Simulation summary

Calculations on the (001) surface of monoclinic ordered Ge$_{0.5}$Si$_{0.5}$O$_2$ [P2$_1$/c] (9.4 Å film) with HSE06@PBE yield a conduction band minimum below the vacuum level of 4.04 eV.